DFT results

At the r2SCAN+rVV10 level, Na6AgBr8 (Fm-3m) shows a magnetization M of 0.07 μB/atom.
At the DFT-r2SCAN level, Ba2PbOsO6 (P-1) shows a magnetization M of 0.20 μB/atom.